According to r2SCAN + harmonic transition-state theory, H$_{i}$ migration in tetragonal WSi$_{2}$ (I4/mmm, No. 139) (excluding tunneling effects, along an unspecified direction) (remark: not checked against measurements) has a ratio of the diffusion coefficient of deuterium to that of hydrogen at 100 °C of 0.94, a ratio of the diffusion coefficient of deuterium to that of hydrogen at 400 °C of 0.82 and a ratio of the diffusion coefficient of deuterium to that of hydrogen at 800 °C of 0.76.